Calculated properties

1. freestanding ZrO2 membrane with (110) faces and 3 cation layers, derived from the monoclinic P21/c polymorph, bare surfaces: LDA on r²SCAN+rVV10 geometries (remark: not checked against measurements) surface energy γ (mean of both faces) 1.94 J m⁻², E − E(bulk monoclinic P21/c) 1557.3 meV per cation, unsigned vacuum potential jump ΔV_vac between opposite faces 0.10 eV
2. vacuum-separated Hf0.5Zr0.5O2 (011) slab containing 6 cation planes and constructed from the non-centrosymmetric orthorhombic structure (space group Pca2_1), polar axis: c, ordering: alternate Hf and Zr planes, cell area: 37 Å², adsorbed per face: 3 H2O/cell, positive-to-negative face transfer: 1 H⁺/cell: HSE06 on r²SCAN+rVV10 geometries (remark: not checked against measurements) surface energy γ (mean of both faces, relative to the crystal and free H2O at 0 K) -0.09 J m⁻², energy with respect to the bulk monoclinic (P21/c) phase and isolated H2O at 0 K 33.5 meV per cation, energy of the parent bulk crystal relative to the bulk monoclinic (P21/c) phase 66.5 meV per cation, total adsorption energy E_ads of H2O per cell, referenced to the clean film (negative = exothermic) -8.461 eV
3. freestanding HfO2 membrane with (001) faces and 6 cation layers, derived from the monoclinic P21/c polymorph, each face losing 2 O per 26 Å² and gaining 2 F for every O lost: one-shot HSE06 on r²SCAN+rVV10 orbitals and geometries (remark: not checked against measurements) surface energy γ (mean of both faces, relative to the crystal and free HF and H2O at 0 K) -0.96 J m⁻², ΔE vs. bulk m-phase (P21/c) and free HF and H2O at 0 K -263.1 meV per cation, oxygen-to-fluorine substitution energy of the bare film per O replaced by 2 F (reactant HF, byproduct H2O, negative if favorable) -2.119 eV, ionization energy shift with respect to the bare film (referenced to the bulk band edge, average of both faces) 1.71 eV